First-principles data

Within HSE06, 1:2 ordered perovskite Ba₃MgTa₂O₉ is found to have a calculated energy gap of 4.88 eV.
SrCa₂Al₄ [No. 71] was studied in r2SCAN, where its calculated energy gap equals 0.00 eV.
Within r2SCAN, Cs₂AcPuO₆ [No. 225] is found to have a calculated energy gap of 1.95 eV.
Within r2SCAN+rVV10, Ba₄RhS [No. 12] is found to have a calculated energy gap of 0.00 eV.
Within HSE06, C₁₀H₂₁ClCuN₃Si [No. 2] is found to have a calculated energy gap of 5.04 eV.
Within HSE06, Ba2SrUO6 [P21/c] is found to have a calculated energy gap of 4.17 eV.
Ca₂Mg₅Si₈O₂₂F₂ [No. 12] was studied in HSE06, where its calculated energy gap equals 7.06 eV.
Within r2SCAN, SrMgPt₂Ge₂ [No. 164] is found to have a calculated energy gap of 0.00 eV.